Computed values

r2SCAN+rVV10 gives RbTlS in P3m1 an electric field gradient Vzz at S of -2.30 ×10²¹ V/m², a η of the EFG at S of 0.00, an unsigned quadrupole coupling constant (QCC) of S of 3.85 MHz and a highest zero-field quadrupole resonance frequency of the S nuclei of 1.93 MHz.
r2SCAN gives Ga2Y4Ge5 in P2/m an electric field gradient Vzz at Ga of 3.12 ×10²¹ V/m², a η of the EFG at Ga of 0.65, an unsigned quadrupole coupling constant (QCC) of Ga of 12.9 MHz and a highest zero-field quadrupole resonance frequency of the Ga nuclei of 6.88 MHz.
r2SCAN predicts that Rh2SrH7 in Cmmm has an electric field gradient Vzz at Sr of -4.08 ×10²¹ V/m², a η of the EFG at Sr of 0.09, an unsigned quadrupole coupling constant (QCC) of Sr of 30.1 MHz, a highest zero-field quadrupole resonance frequency of the Sr nuclei of 5.01 MHz, an electric field gradient Vzz at Rh of -3.75 ×10²¹ V/m² and a η of the EFG at Rh of 0.38.
r2SCAN predicts that Au8Fe in I4/mmm has an electric field gradient Vzz at Fe of -2.21 ×10²¹ V/m² and a η of the EFG at Fe of 0.33.
r2SCAN gives In3Cr4Sc2C3 in C2/c an electric field gradient Vzz at Sc of -1.08 ×10²¹ V/m², a η of the EFG at Sc of 0.81, an unsigned quadrupole coupling constant (QCC) of Sc of 5.77 MHz and a highest zero-field quadrupole resonance frequency of the Sc nuclei of 1.15 MHz.
r2SCAN gives GaCr2V4 in R-3m an electric field gradient Vzz at Cr of 1.24 ×10²¹ V/m², a η of the EFG at Cr of 0.00, an unsigned quadrupole coupling constant (QCC) of Cr of 4.49 MHz, a highest zero-field quadrupole resonance frequency of the Cr nuclei of 2.24 MHz, an electric field gradient Vzz at Ga of 1.45 ×10²¹ V/m² and a η of the EFG at Ga of 0.00.
r2SCAN+rVV10 predicts that CdBiO2I in P2_1/m has an electric field gradient Vzz at I of 28.4 ×10²¹ V/m², a η of the EFG at I of 0.24, an unsigned quadrupole coupling constant (QCC) of I of 473 MHz and a highest zero-field quadrupole resonance frequency of the I nuclei of 140 MHz.
r2SCAN gives Mn2Si in Immm an electric field gradient Vzz at Mn of 2.49 ×10²¹ V/m², a η of the EFG at Mn of 0.22, an unsigned quadrupole coupling constant (QCC) of Mn of 19.8 MHz, a highest zero-field quadrupole resonance frequency of the Mn nuclei of 5.90 MHz, an electric field gradient Vzz at Si of 3.49 ×10²¹ V/m² and a η of the EFG at Si of 0.04.
r2SCAN predicts that Pb3Mg3TeO14P2 in P321 has an electric field gradient Vzz at P of -1.40 ×10²¹ V/m², a η of the EFG at P of 0.00, an electric field gradient Vzz at Te of -0.28 ×10²¹ V/m² and a η of the EFG at Te of 0.00.
r2SCAN gives YCoNiSi2 in I-4m2 an electric field gradient Vzz at Ni of -2.15 ×10²¹ V/m², a η of the EFG at Ni of 0.00, an unsigned quadrupole coupling constant (QCC) of Ni of 8.41 MHz, a highest zero-field quadrupole resonance frequency of the Ni nuclei of 4.21 MHz, an electric field gradient Vzz at Si of 2.23 ×10²¹ V/m² and a η of the EFG at Si of 0.19.
r2SCAN+rVV10 gives UI2F in R3m an electric field gradient Vzz at F of -5.60 ×10²¹ V/m² and a η of the EFG at F of 0.03.
r2SCAN gives Ba2SrTeO6 in R-3 an electric field gradient Vzz at Ba of 3.39 ×10²¹ V/m², a η of the EFG at Ba of 0.00, an unsigned quadrupole coupling constant (QCC) of Ba of 19.4 MHz, a highest zero-field quadrupole resonance frequency of the Ba nuclei of 9.68 MHz, an electric field gradient Vzz at Sr of 1.69 ×10²¹ V/m² and a η of the EFG at Sr of 0.00.
r2SCAN predicts that Mn6Si2B in P-62m has an electric field gradient Vzz at Si of 3.25 ×10²¹ V/m², a η of the EFG at Si of 0.00, an electric field gradient Vzz at B of -0.53 ×10²¹ V/m², a η of the EFG at B of 0.00, an unsigned quadrupole coupling constant (QCC) of B of 0.515 MHz and a highest zero-field quadrupole resonance frequency of the B nuclei of 0.258 MHz.
r2SCAN predicts that Ru2Y2CP2 in C2/m has an electric field gradient Vzz at Y of 3.28 ×10²¹ V/m², a η of the EFG at Y of 0.61, an electric field gradient Vzz at Ru of -3.45 ×10²¹ V/m², a η of the EFG at Ru of 0.38, an unsigned quadrupole coupling constant (QCC) of Ru of 38.4 MHz and a highest zero-field quadrupole resonance frequency of the Ru nuclei of 11.2 MHz.
r2SCAN+rVV10 gives YTl3Sb2Se6 in C2/m an electric field gradient Vzz at Y of 1.70 ×10²¹ V/m², a η of the EFG at Y of 0.27, an electric field gradient Vzz at Sb of -1.73 ×10²¹ V/m², a η of the EFG at Sb of 0.09, an unsigned quadrupole coupling constant (QCC) of Sb of 22.7 MHz and a highest zero-field quadrupole resonance frequency of the Sb nuclei of 6.80 MHz.
r2SCAN gives Mo2AlCsO8 in P-3m1 an electric field gradient Vzz at Cs of -1.96 ×10²¹ V/m², a η of the EFG at Cs of 0.00, an unsigned quadrupole coupling constant (QCC) of Cs of 0.163 MHz, a highest zero-field quadrupole resonance frequency of the Cs nuclei of 0.035 MHz, an electric field gradient Vzz at Al of -0.02 ×10²¹ V/m² and a η of the EFG at Al of 0.00.
r2SCAN predicts that TlAgRhF6 in P312 has an electric field gradient Vzz at F of 15.3 ×10²¹ V/m² and a η of the EFG at F of 0.52.
r2SCAN predicts that Ga2Fe2La2C in C2/m has an electric field gradient Vzz at La of -3.96 ×10²¹ V/m², a η of the EFG at La of 0.65, an unsigned quadrupole coupling constant (QCC) of La of 19.7 MHz, a highest zero-field quadrupole resonance frequency of the La nuclei of 4.04 MHz, an electric field gradient Vzz at Fe of -5.36 ×10²¹ V/m² and a η of the EFG at Fe of 0.56.
r2SCAN gives TiHf3 in Imm2 an electric field gradient Vzz at Ti of 1.91 ×10²¹ V/m², a η of the EFG at Ti of 0.70, an unsigned quadrupole coupling constant (QCC) of Ti of 11.4 MHz and a highest zero-field quadrupole resonance frequency of the Ti nuclei of 2.32 MHz.
r2SCAN gives Pd5HfSb in P4/mmm an electric field gradient Vzz at Sb of 2.02 ×10²¹ V/m², a η of the EFG at Sb of 0.00, an unsigned quadrupole coupling constant (QCC) of Sb of 26.6 MHz and a highest zero-field quadrupole resonance frequency of the Sb nuclei of 7.97 MHz.
r2SCAN gives Ca2BN2H in Pnma an electric field gradient Vzz at B of -3.50 ×10²¹ V/m², a η of the EFG at B of 0.01, an unsigned quadrupole coupling constant (QCC) of B of 3.43 MHz, a highest zero-field quadrupole resonance frequency of the B nuclei of 1.72 MHz, an electric field gradient Vzz at H of 0.03 ×10²¹ V/m² and a η of the EFG at H of 0.90.
r2SCAN predicts that SnNi2Gd2 in Cmmm has an electric field gradient Vzz at Gd of -4.34 ×10²¹ V/m², a η of the EFG at Gd of 0.57, an unsigned quadrupole coupling constant (QCC) of Gd of 133 MHz, a highest zero-field quadrupole resonance frequency of the Gd nuclei of 70.2 MHz, an electric field gradient Vzz at Ni of 6.55 ×10²¹ V/m² and a η of the EFG at Ni of 0.42.
r2SCAN+U predicts that CuNiSnO4 in Imma has an electric field gradient Vzz at Cu of -23.3 ×10²¹ V/m², a η of the EFG at Cu of 0.49, an unsigned quadrupole coupling constant (QCC) of Cu of 124 MHz, a highest zero-field quadrupole resonance frequency of the Cu nuclei of 64.4 MHz, an electric field gradient Vzz at Ni of 2.31 ×10²¹ V/m² and a η of the EFG at Ni of 0.14.
r2SCAN predicts that PdNiYLa in Amm2 has an electric field gradient Vzz at La of -5.71 ×10²¹ V/m², a η of the EFG at La of 0.36, an unsigned quadrupole coupling constant (QCC) of La of 28.4 MHz, a highest zero-field quadrupole resonance frequency of the La nuclei of 6.01 MHz, an electric field gradient Vzz at Y of -1.62 ×10²¹ V/m² and a η of the EFG at Y of 0.80.
r2SCAN predicts that MoZnBa2O6 in Fm-3m has an electric field gradient Vzz at Ba of 0.00 ×10²¹ V/m², an electric field gradient Vzz at Zn of 0.00 ×10²¹ V/m², an electric field gradient Vzz at Mo of 0.00 ×10²¹ V/m², an electric field gradient Vzz at O of 2.98 ×10²¹ V/m², a η of the EFG at O of 0.00 and an unsigned quadrupole coupling constant (QCC) of O of 1.84 MHz.
r2SCAN predicts that Bi2SrF11 in Ibam has an electric field gradient Vzz at Sr of 1.69 ×10²¹ V/m², a η of the EFG at Sr of 0.55, an unsigned quadrupole coupling constant (QCC) of Sr of 12.4 MHz, a highest zero-field quadrupole resonance frequency of the Sr nuclei of 2.02 MHz, an electric field gradient Vzz at Bi of 27.6 ×10²¹ V/m² and a η of the EFG at Bi of 0.03.
r2SCAN+rVV10 predicts that C11H15N3O3S in P-1 has an electric field gradient Vzz at S of 4.18 ×10²¹ V/m², a η of the EFG at S of 0.33, an unsigned quadrupole coupling constant (QCC) of S of 7.02 MHz and a highest zero-field quadrupole resonance frequency of the S nuclei of 3.57 MHz.
r2SCAN predicts that Sr2RhAgN in P4/mmm has an electric field gradient Vzz at Sr of -10.3 ×10²¹ V/m², a η of the EFG at Sr of 0.19, an unsigned quadrupole coupling constant (QCC) of Sr of 75.7 MHz, a highest zero-field quadrupole resonance frequency of the Sr nuclei of 12.6 MHz, an electric field gradient Vzz at Rh of -14.7 ×10²¹ V/m² and a η of the EFG at Rh of 0.00.
r2SCAN predicts that Al2IrNiCo2Fe2 in P-4m2 has an electric field gradient Vzz at Fe of 2.20 ×10²¹ V/m², a η of the EFG at Fe of 0.90, an electric field gradient Vzz at Ni of 1.05 ×10²¹ V/m², a η of the EFG at Ni of 0.00, an unsigned quadrupole coupling constant (QCC) of Ni of 4.11 MHz and a highest zero-field quadrupole resonance frequency of the Ni nuclei of 2.05 MHz.
r2SCAN predicts that Cu8AgSe6 in R-3 has an electric field gradient Vzz at Ag of -0.79 ×10²¹ V/m², a η of the EFG at Ag of 0.00, an electric field gradient Vzz at Se of 8.25 ×10²¹ V/m² and a η of the EFG at Se of 0.60.
r2SCAN predicts that CdOsNa2H6 in P-3m1 has an electric field gradient Vzz at Na of 1.56 ×10²¹ V/m², a η of the EFG at Na of 0.00, an unsigned quadrupole coupling constant (QCC) of Na of 3.92 MHz, a highest zero-field quadrupole resonance frequency of the Na nuclei of 1.96 MHz, an electric field gradient Vzz at Cd of -30.8 ×10²¹ V/m² and a η of the EFG at Cd of 0.00.
r2SCAN+rVV10 gives CuNa2RbS2 in I4/mmm an electric field gradient Vzz at Rb of 2.82 ×10²¹ V/m², a η of the EFG at Rb of 0.00, an unsigned quadrupole coupling constant (QCC) of Rb of 9.12 MHz, a highest zero-field quadrupole resonance frequency of the Rb nuclei of 4.56 MHz, an electric field gradient Vzz at Na of 0.38 ×10²¹ V/m² and a η of the EFG at Na of 0.01.